Simulation summary

compound	symmetry	theory	remark	formation energy referenced to the C2 phases of BaCaN₄ and BaMgN₄ [meV/atom]
Ba₂CaMgN₈	C2, No. 5	MS-PBEl	doubtful: the cell and its end members may not have kept one structure	26.82